With DSH, we obtain for ScAl3O6 (space group R-3) a computed smallest direct gap of 7.785 eV.